DFT results

At the DFT-PBEsol level, a sheet of In6TeS5 (+1.5% uniaxial strain along a shortest lattice vector, other dimensions held) (remark: doubtful) shows a conduction band minimum below the vacuum level of 4.53 eV.
According to optB86b-vdW+U, KNaCr2Se4 (C2/m) (spins alternating (010) planes) has a largest atomic spin magnetic moment of 3.255 μB.